Task: estimate the PBEsol ΔSCF on r2SCAN+rVV10 geometries result for a C atom (bonded to 3 H and N; one of 3 alike) of intact adsorbed NMe3 on a-HfO2 with OH coverage of 6.7 nm⁻² (surface concentration Γ = 0.84 nm⁻²) (remark: not checked against measurements; one small patch, and a learned potential made the glass).
Answer: core-level C 1s binding-energy shift (relative to C bonded to 3 H and N in gaseous NMe3) -1.02 eV

Task: estimate the r2SCAN+rVV10 result for a Cl atom (in Cl2Zr; bonded to Zr; one of 2 alike) of reacted ZrCl4 (split into Cl2Zr (on Si) and 2 × Cl (on Si)) on bare Si(100), with buckled dimers (p(2×2)) (coverage 0.85 per nm²) (remark: other products may be lower).
Answer: bond length Cl-Zr 2.32 Å and height above the adsorbate-free surface's top heavy atom 3.3 Å

Q: What does r2SCAN+rVV10//rev-vdW-DF2 give for the dissociation of adsorbed Al(C2H5)I into adsorbed AlI and C2H5 on the Al-terminated Al3Ta(110) surface (remark: this method puts whole depositions too far uphill; the surface itself rearranges)?
A: The reaction energy (each species adsorbed separately) is 0.74 eV.

Task: estimate the r2SCAN on r2SCAN+rVV10 geometries result for an O atom (bonded to O of the surface; accepting 2 H bonds from O) of adsorbed atomic O on hydroxylated MgO(111) substrate with 13.1 × 10¹⁴ bridging OH groups/cm² (surface concentration Γ = 1.09 nm⁻²) (remark: at best metastable, as a reacted form is lower; less sure, as electrons probably drifted into a level that the hole pulls down).
Answer: Bader charge of O (with the core hole, counting its charge) -0.25 e and adsorbate's gain of Bader electrons with the core hole (which overstates the charge transfer) 0.65

Task: estimate the r2SCAN-D4//ωB97X-D3(BJ) result for the gas-phase dissociative electron attachment e⁻ + BMeF → BF + CH3⁻ (remark: not checked against measurements).
Answer: thermochemical threshold energy at 0 K 2.49 eV

Q: What does scalar-relativistic Hartree-Fock give for an isolated neutral Pd–Os atom pair (lowest-energy spin-unrestricted solution found) (remark: unlike r2SCAN's)?
A: The net number of unpaired spins (0.7 Å apart) is 4, the net number of unpaired spins (0.8 Å apart) is 4, the net number of unpaired spins (0.9 Å apart) is 4, the net number of unpaired spins (1 Å apart) is 4 and the net number of unpaired spins (1.3 Å apart) is 2.

Q: What does r2SCAN+rVV10 give for Gd,Ga-codoped polar orthorhombic (Pca2_1) Hf0.5Zr0.5O2 with Gd on 3.12% and Ga on 3.12% of the cation sites and compensating vacancies on 1.56% of the O sites (zero stress, single Hf15Zr15GdGaO63 SQS, homogeneous polarization switching via the tetragonal phase) (remark: this method missed its lab check; real films switch at far lower fields)?
A: The intrinsic coercive field from the path's steepest slope (forward) is 8.8 MV/cm and the intrinsic coercive field from the path's steepest slope (backward) is 5.8 MV/cm.

Task: estimate the r2SCAN + Boltzmann transport with a constant mean free path result for MoSn2 (P6_222) (r2SCAN-optimized geometry) (remark: not checked against measurements).
Answer: transverse orbital magnetoresistance Δρ/ρ (averaged over three axes, with field times mean free path at 100 T nm) 2.3 %, transverse orbital magnetoresistance Δρ/ρ (averaged over three axes, with field times mean free path at 1000 T nm) 74 %, longitudinal orbital magnetoresistance Δρ/ρ (averaged over three axes, with field times mean free path at 100 T nm) 0.83 % and longitudinal orbital magnetoresistance Δρ/ρ (averaged over three axes, with field times mean free path at 1000 T nm) 17 %

Q: What does harmonic transition-state theory on rev-vdW-DF2 give for decomposition of adsorbed CH2NH2 to adsorbed CH2 and adsorbed NH2 on the Ir(111) surface (remark: this method missed its lab check on barriers)?
A: The log10 of the forward rate constant in s⁻¹ (200 °C) is -4.6, the log10 of the forward rate constant in s⁻¹ (300 °C) is -1.3, the log10 of the forward rate constant in s⁻¹ (400 °C) is 1.0 and the log10 of the backward rate constant in s⁻¹ (300 °C, per site at unit coverages) is 0.3.

Task: estimate the LAK on r2SCAN geometries result for an In atom (bonded to 6 O; 3.96 Å from the defect) at an O vacancy holding two H (charge +2; as one H on metal and a hydroxyl; the missing O was bonded to 1 In, 1 Ga and 1 Zn; nearest metals Zn at 1.9 Å, Ga at 2.0 Å, In at 2.5 Å, Ga at 2.7 Å and Ga at 3.1 Å) in amorphous InGaZnO4 (remark: such values missed their lab check, which had only other elements; a learned potential made the glass).
Answer: quadrupole coupling C_Q of ¹¹⁵In -97 MHz

Q: What does rev-vdW-DF2 give for the CH2 + O → CH + OH reaction with all species adsorbed on Mo(111) (remark: this method missed its lab check)?
A: The activation barrier from the separately adsorbed reactants is 0.68 eV.

Task: estimate the r2SCAN+rVV10 result for an isolated slab with 8 metal-atom layers built from bulk P42/nmc Hf0.5Zr0.5O2 in the (112) orientation (1 H2O adsorbed on each side of the slab per 37 Å² cell, Hf and Zr on alternating planes, indexed to a 3.6 × 3.6 × 5.2 Å bulk cell) (remark: this method missed its lab check; it may have no barrier to the lower form; rough, as the bare film leaves this phase; only metastable).
Answer: energy change from the bare film (per H2O taken up, negative if favorable) -2.005 eV

Q: What does HSE06 at r2SCAN's lattice give for the H_{i}-Sn_{Ga} associate in GaAs (charge 0, C3v symmetry, local vibrational mode: the highest of 2, mainly a stretch of Sn-H)?
A: The harmonic wavenumber (64-site cell, one k-point) is 1445 cm-1.

Task: estimate the r2SCAN with half a core hole result for an O atom (of a hydroxyl; neighbours In at 2.18 Å (which has 6 O), In at 2.20 Å (5 O), Zn at 2.33 Å (5 O); H at 0.983 Å; 0.98 Å from the defect) at interstitial H (charge +1; as a hydroxyl; nearest metals In at 2.5 Å, In at 2.7 Å, Zn at 2.8 Å, In at 2.9 Å and In at 3.0 Å) in non-crystalline In–Ga–Zn oxide with [In]:[Ga]:[Zn] = 5:1:3 (1 eV broadening applied, energy calibrant: measured ZnO peak) (remark: not checked against measurements; a learned potential made the glass).
Answer: peak cross-section of the O K-edge absorption (1st of 2 peaks) 0.77 Mb and peak cross-section of the O K-edge absorption (2nd of 2 peaks) 1.15 Mb

Task: estimate the r2SCAN+rVV10 result for the reaction H(g) → H(surface) on clean Al(111) surface after uptake of 7.3 H atoms/nm² (in-plane supercell area: 0.83 nm2) (remark: this method missed its lab check; a rebuilt layer, which a real surface needn't reach).
Answer: mean reaction energy (from zero up to this coverage) -2.25 eV

Task: estimate the harmonic transition-state theory on rev-vdW-DF2 result for the elementary step AlH(CH3)* → Al(CH3)* + H* at the Al/Ir-terminated (110) surface of IrAl (remark: this method missed its lab check on barriers).
Answer: log10 of the backward rate constant in s⁻¹ (300 °C, per site at unit coverages) 11.0

Task: estimate the HSE06 on r2SCAN+rVV10 geometries result for cation-codoped polar orthorhombic ZrO2 containing La (12.5% of cation sites) and Nb (12.5% of cation sites) (zero stress, single Zr24La4Nb4O64 SQS, homogeneous polarization switching via the tetragonal phase) (remark: not checked against measurements; the polar phase is strongly distorted).
Answer: switching barrier 20.2 meV per formula unit

Q: What does r2SCAN+rVV10 give for the reaction SiHCl3(g) → SiHCl2* + Cl* (dissociative adsorption) at two bonded surface atoms (bare Ge and bare Ge) on H-covered Si(110) surface, apart from the reacting sites (1.25 nm² simulation cell) (remark: this method missed its lab check on barriers)?
A: The activation barrier (from the adsorbed state) is 0.42 eV, the transition-state energy (relative to the separated reactants) is 0.05 eV, the reverse barrier is 1.67 eV and the overall barrier (largest rise from any state to a later one) is 0.42 eV.

Task: estimate the RPBE + transition-state theory with r2SCAN vibrations result for a single Si vacancy at the Si-terminated (021) surface of C49 HfSi2 (unreconstructed surface) (remark: the same calculation in r2SCAN missed its lab check on pure metals' adatoms; another, rearranged cut of this plane is lower; this ideal face wouldn't be stable in equilibrium).
Answer: log10 of the defect's own diffusion coefficient in cm²/s at 300 °C (across [100]) -15.0, log10 of the surface mass-transport diffusivity δD in cm³/s at 100 °C (across [100], stoichiometric crystal) -37.8, log10 of the surface mass-transport diffusivity δD in cm³/s at 300 °C (across [100], stoichiometric crystal) -27.9 and log10 of the surface mass-transport diffusivity δD in cm³/s at 400 °C (across [100], stoichiometric crystal) -25.2

Q: What does HISS give for the Ru_{Ga} defect in GaN (total magnetic moment 1 μB for q = 0 and 2 μB for q = -1, metastable configuration at q = -1) (remark: a lower electronic state was found; this method missed its lab check)?
A: The transition level above valence band (0/-1) is 3.24 eV and the transition level below conduction band (0/-1) is 0.82 eV.

Task: estimate the r2SCAN result for the intrinsic-type stacking fault on the (111) plane of AlAs (F-43m) (p = 2×10²⁰ cm⁻³) (remark: not checked against measurements).
Answer: fault energy 25.8 mJ/m²

Task: estimate the r2SCAN molecular dynamics result for the recoil ejection of SiF from the surface of β-Si3N4(0001) with 6.0 F and 6.0 NH per nm² (1.50 nm² cell, 0 K, one simulation of a 21.86 eV kick along the outward normal to the whole SiF unit, which is anchored by 3 Si-N bonds and whose Si sits 1.28 Å below the top atom).
Answer: magnetic moment within the SiF's atomic spheres (at 5.73 fs) 0.00 μB, magnetic moment within the SiF's atomic spheres (at 11.63 fs) 0.00 μB, magnetic moment within the SiF's atomic spheres (at 19.05 fs) 0.17 μB, magnetic moment within the SiF's atomic spheres (at 27.44 fs) 0.22 μB, magnetic moment within the SiF's atomic spheres (at 37.19 fs) 0.05 μB and magnetic moment within the SiF's atomic spheres (at 52.19 fs) 0.14 μB

Q: What does DD-r2SCAN give for the P_{C}-B_{C} associate in 4H-SiC (P6_3mc) (minimum-energy configuration at every charge state) (remark: not checked against measurements)?
A: The relaxation volume (charge +1, Fermi level at the valence band top) is 15.9 Å³, the relaxation volume (charge +1, Fermi level at the conduction band bottom) is 16.4 Å³, the slope of the formation energy with tensile biaxial strain in the (001) plane (charge +1, Fermi level at the valence band top) is -408 meV/%, the slope of the formation energy with tensile strain under uniaxial stress along [100] (charge +1, Fermi level at the valence band top, minimum over orientations) is -206 meV/% and the slope of the formation energy with tensile strain under uniaxial stress along [100] (charge +1, Fermi level at the valence band top, maximum over orientations) is -87 meV/%.

Task: estimate the ωB97M-V/SMD//B3LYP-D4 result for the aqueous SiH2(NH2)-NHSiH3 + H2O reaction (Si–N cleavage, cluster model of hydrogen-rich nitride or polysilazane) (+3 explicit H2O, pure H2O, associative) (remark: this method missed its lab check).
Answer: electronic energy of the reactant complex relative to the separated reactants -33.1 kJ/mol, electronic energy of the first transition state relative to the separated reactants (Si-O forms) 32.5 kJ/mol, electronic energy of the first intermediate relative to the separated reactants (adduct) -69.8 kJ/mol, electronic energy of the second transition state relative to the separated reactants (H transfer) -19.6 kJ/mol, electronic energy of the second intermediate relative to the separated reactants (adduct) -31.3 kJ/mol and electronic energy of the third transition state relative to the separated reactants (H transfer) -29.5 kJ/mol

Task: estimate the B2GP-PLYP-D3(BJ)//ωB97X-D3(BJ) result for the gas-phase ion-pair formation e⁻ + Mo(CO)2(N2) → Mo(CO)(N2)⁻ + CO⁺ + e⁻ (remark: not checked against measurements; the double hybrid and the other functionals disagree; a ground state's spin is unsure).
Answer: thermochemical threshold energy at 0 K 16.15 eV

Q: What does ωB97X-D3(BJ) give for the product complex of the gas-phase reaction Hf(N(CH3)2)3Cp + cyclo[NHSiH2NHSiH2] → Hf(cyclo[NSiH2NHSiH2])(N(CH3)2)2Cp + HN(CH3)2 (singlet; second reactant: a molecular model of a silazane ring of two Si; surface modeled: silicon nitride)?
A: The H-N distance (bond that the reaction forms) is 1.02 Å and the H-N Mayer bond order (bond that the reaction forms) is 0.91.

Task: estimate the ωB97M-V/SMD//B3LYP-D4 result for water-induced Si–O bond rupture facilitated by aqueous HF in the organosilicate low-k model compound Si(CH3)(OH)2-OSiH3 (adduct-free direct pathway, 1 M etchant, 3 added explicit waters) (remark: this method missed its lab check).
Answer: Gibbs energy of the reactant complex relative to the separated reactants (25 °C) 20.0 kJ/mol, Gibbs energy of the transition state relative to the separated reactants (Si-O forms, Si-O breaks and 5 H transfers, 25 °C) 96.3 kJ/mol and Gibbs energy of the product complex relative to the separated reactants (25 °C) 42.7 kJ/mol

Task: estimate the r2SCAN+rVV10 result for wurtzite-type AlN with neodymium substituted on 8.33% of the cation sites (zero pressure, single Al44Nd4N48 SQS realization, uniform (no nucleation or domain walls) switching through the layered hexagonal structure) (remark: 4f levels left out).
Answer: volume per cation site (at the transition state) 21.04 Å³, c/a ratio (at the transition state) 1.283 and calculated band gap (at the transition state) 2.83 eV

Task: estimate the r2SCAN-D4//ωB97X-D3(BJ) result for dissociative electron attachment to gas-phase LaHCl2 yielding H⁻ and LaCl2 (remark: not checked against measurements).
Answer: thermochemical threshold energy at 0 K 2.12 eV

Task: estimate the RPBE ΔSCF on r2SCAN+rVV10 geometries result for a Ti atom (in Cl3Ti; bonded to 3 Cl, and to 2 O and Ru of the surface) of the adsorbed product of the step TiCl4 → TiCl3* + Cl* on Ru(0001)-p(2×2)-O (θ = 1/4, hcp sites) (surface concentration Γ = 0.99 nm⁻²) (remark: its lab check passed, but had no case like this; its calibration, in a metal, may not carry over; the product may have lower forms; less sure for a transition metal in a compound).
Answer: core-level Ti 2p3/2 binding energy (from the Fermi level, calibrated to one measured line) 455.43 eV

Q: What does rev-vdW-DF2 give for AlH3(N(CH3)3) on RhAl(110) terminated by both Al and Rh (remark: this method missed its lab check)?
A: The adsorption energy (negative if bound) is -3.18 eV and the formation energy (against Al(s), CH4(g), NH3(g) and H2(g)) is -0.57 eV.

Task: estimate the ωB97M-V//ωB97X-D3(BJ) result for gaseous CH2FBr (name: bromofluoromethane).
Answer: Br 4p share of the orbital emptied by vertical ionization 92 %, H 1s share of the orbital emptied by vertical ionization 5 % and root-mean-square radius of the orbital emptied by vertical ionization 1.4 Å